Calculated properties

r2SCAN on r2SCAN+rVV10 geometries gives 2H-MoSe2 (P63/mmc) with Re on 4.17% of the Mo sites (6.7×10²⁰ cm⁻³) (bulk layered crystal, periodic array of neutral dopants, at the undoped r2SCAN+rVV10 lattice, no spin-orbit coupling) (remark: not checked against measurements) a number of conduction electrons per impurity atom of 1.

HSE06 on r2SCAN geometries predicts that InGaZnO$_4$ (space group R3m) doped with 1.4×10²¹ cm⁻³ P on 11.1% of the Zn sites (gallium and zinc occupying different crystal layers, neutral dopant superlattice, r2SCAN cell parameters of the undoped host, site symmetry m (C$_s$), SOC excluded) (remark: not checked against measurements; the host is distorted throughout the cell; another form is close in energy, and other methods may prefer it; one dopant per cell can't show mixed charge states) has a number of conduction electrons per impurity atom of 1.

HSE06 on r2SCAN geometries predicts that ZnTe (space group F-43m) doped with 5.6×10²⁰ cm⁻³ Al occupying 3.12% of the Zn sublattice (periodic impurity array (q = 0), undoped r2SCAN+rVV10 latt. params., w/o SOC) (remark: not checked against measurements) has a number of conduction electrons per impurity atom of 1 and a calculated bandgap of the undoped material of 2.286 eV.

HSE06 on r2SCAN geometries gives crystalline BP (F-43m) containing 6.25 Ge_B impurities per hundred B sites (2.7×10²¹ cm⁻³) (without spin-orbit coupling, periodic arrangement of neutral dopant atoms, undoped bulk r2SCAN cell dimensions) (remark: not checked against measurements) a number of conduction electrons per impurity atom of 1 and a calculated bandgap of the undoped material of 1.964 eV.

LAK on r2SCAN geometries gives 3C-SiC (F-43m) with Se on 6.25% of the C sites (3.0×10²¹ cm⁻³) (periodic array of neutral dopants, at the undoped r2SCAN lattice, no spin-orbit coupling) (remark: not checked against measurements) a number of conduction electrons per impurity atom of 2.

LAK on r2SCAN+rVV10 geometries gives R3m γ-InSe with 3.12% Si_In (Si concentration 5.3×10²⁰ cm⁻³) (3D bulk layered phase, charge-neutral ordered dopants, site bonded to 3 Se and 1 In, upper half of its layer along z, undoped r2SCAN+rVV10 cell, 3m dopant site, no spin-orbit) (remark: not checked against measurements; another form is close in energy, and other methods may prefer it) a number of conduction electrons per impurity atom of 1.

LAK on r2SCAN geometries gives Zr_Zn-doped Zn$_2$SnO$_4$ (P$_{4122}$) at 6.25% site fraction, 1.5×10²¹ Zr/cm³ (ordered array of neutral impurities, 6 nearest-neighbor O, pure host's r2SCAN lattice, local symmetry 2, spin-orbit coupling neglected) (remark: not checked against measurements; another form is close in energy, and other methods may prefer it) a number of conduction electrons per impurity atom of 2.

r²SCAN predicts that orthorhombic MgZnO$_2$ (Pmc2₁) doped with Al at 3.12% of the Zn sites, i.e. 6.6×10²⁰ Al per cm³ (chemically ordered alloy, periodic neutral impurities, r2SCAN lattice of the undoped host, spin-orbit coupling neglected) (remark: not checked against measurements) has a number of conduction electrons per impurity atom of 1.

LAK on r2SCAN+rVV10 geometries gives P-3m1 HfS$_2$ doped with 3.1×10^20 cm^-3 Cl on S sites (1.04% substitution) (ordered uncharged dopants in a bulk layered crystal, r2SCAN+rVV10-optimized lattice of the undoped material, spin-orbit effects ignored) (remark: not checked against measurements) a number of conduction electrons per impurity atom of 1.

r²SCAN gives Zn$_2$SnO$_4$ (P$_{4122}$) with 1.56% of the O atoms replaced by F (7.7×10²⁰ cm⁻³) (ordered neutral dopants, site coordinated by 3 Zn + 1 Sn, undoped-host r2SCAN lattice, point symmetry 1, no SOC) (remark: not checked against measurements; another form is close in energy, and other methods may prefer it) a number of conduction electrons per impurity atom of 1.

r²SCAN gives Si$_3$Ge (space group P-4m2) in which Bi replaces 1.56% of the Ge atoms (1.9×10²⁰ cm⁻³) (chemically ordered alloy, periodic neutral impurities, r2SCAN lattice of the undoped host, spin-orbit coupling neglected) (remark: not checked against measurements) a number of conduction electrons per impurity atom of 1.

LAK on r2SCAN geometries predicts that rutile GeO2 (P42/mnm) with Cl on 1.04% of the O sites (7.5×10²⁰ cm⁻³) (periodic array of neutral dopants, at the undoped r2SCAN lattice, no spin-orbit coupling) (remark: not checked against measurements) has a number of conduction electrons per impurity atom of 1.

HSE06 on r2SCAN geometries predicts that Ga_Zn-doped Zn$_2$SnO$_4$ (P$_{4122}$) at 12.5% site fraction, 3.1×10²¹ Ga/cm³ (ordered array of neutral impurities, 6 nearest-neighbor O, pure host's r2SCAN lattice, local symmetry 2, spin-orbit coupling neglected) (remark: not checked against measurements; another form is close in energy, and other methods may prefer it) has a number of conduction electrons per impurity atom of 1.

r²SCAN predicts that Se-doped 3C-SiC (F-43m, 7.6×10²⁰ cm⁻³, 1.56% of C sites substituted) (without spin-orbit coupling, periodic arrangement of neutral dopant atoms, undoped bulk r2SCAN cell dimensions) (remark: not checked against measurements) has a number of conduction electrons per impurity atom of 2.

TASK on r2SCAN geometries gives ZnSe (space group F-43m) doped with 6.9×10²⁰ cm⁻³ Br occupying 3.12% of the Se sublattice (without spin-orbit coupling, periodic arrangement of neutral dopant atoms, undoped bulk r2SCAN cell dimensions) (remark: not checked against measurements) a number of conduction electrons per impurity atom of 1.

HSE06 on r2SCAN geometries gives wurtzite CdSe (P63mc) with Br on 6.25% of the Se sites (1.1×10²¹ cm⁻³) (periodic array of neutral dopants, at the undoped r2SCAN+rVV10 lattice, no spin-orbit coupling) (remark: not checked against measurements) a number of conduction electrons per impurity atom of 1 and a calculated bandgap of the undoped material of 1.565 eV.

LAK on r2SCAN geometries gives Zn$_2$SnO$_4$ (P$_{4122}$) with 3.12% of the Zn atoms replaced by Ge (7.7×10²⁰ cm⁻³) (ordered array of neutral impurities, 6 nearest-neighbor O, pure host's r2SCAN lattice, local symmetry 2, spin-orbit coupling neglected) (remark: not checked against measurements; another form is close in energy, and other methods may prefer it) a number of conduction electrons per impurity atom of 2.

TASK on r2SCAN geometries gives ZnO (space group P6_3mc) doped with 5.9×10²⁰ cm⁻³ of Nb replacing 1.39% of the Zn atoms (supercell with periodic neutral dopants, lattice constants from r2SCAN for the undoped host, m site, no spin-orbit) (remark: not checked against measurements; another form is close in energy, and other methods may prefer it; one dopant per cell can't show mixed charge states) a number of conduction electrons per impurity atom of 2.

LAK on r2SCAN geometries predicts that cubic ZnS (F-43m) with Br/(Br+S) = 6.25% (1.6×10²¹ cm⁻³) (without spin-orbit coupling, periodic arrangement of neutral dopant atoms, undoped bulk r2SCAN cell dimensions) (remark: not checked against measurements) has a number of conduction electrons per impurity atom of 1.

LAK on r2SCAN geometries gives InGaZnO4 (R3m) with F on 1% of the O sites (4.9×10²⁰ cm⁻³) (crystal with Ga and Zn in separate layers, periodic array of neutral dopants, site beside 1 Ga and 3 Zn, at the undoped r2SCAN lattice, site symmetry 3m, no spin-orbit coupling) (remark: not checked against measurements; another form is close in energy, and other methods may prefer it) a number of conduction electrons per impurity atom of 1.

LAK on r2SCAN geometries gives InN (space group P6_3mc) doped with 4.5×10²⁰ cm⁻³ of O replacing 1.39% of the N atoms (without spin-orbit coupling, periodic arrangement of neutral dopant atoms, undoped bulk r2SCAN cell dimensions) (remark: not checked against measurements) a number of conduction electrons per impurity atom of 1.

LAK on r2SCAN geometries gives anatase TiO$_2$ (I41/amd) doped with H on 3.12% of the O sites (1.8×10²¹ cm⁻³) (without spin-orbit coupling, periodic arrangement of neutral dopant atoms, undoped bulk r2SCAN cell dimensions) (remark: not checked against measurements) a number of conduction electrons per impurity atom of 1.

TASK on r2SCAN geometries predicts that AlAs (space group F-43m) doped with 6.8×10²⁰ cm⁻³ Sn occupying 3.12% of the Al sublattice (without spin-orbit coupling, periodic arrangement of neutral dopant atoms, undoped bulk r2SCAN cell dimensions) (remark: not checked against measurements; one dopant per cell can't show mixed charge states; dopant states pin the Fermi level, so the carrier count is an estimate) has a number of conduction electrons per impurity atom of 0.14.

TASK on r2SCAN geometries predicts that InN (space group P6_3mc) doped with 4.5×10²⁰ cm⁻³ of Si replacing 1.39% of the In atoms (without spin-orbit coupling, periodic arrangement of neutral dopant atoms, undoped bulk r2SCAN cell dimensions) (remark: not checked against measurements) has a number of conduction electrons per impurity atom of 1.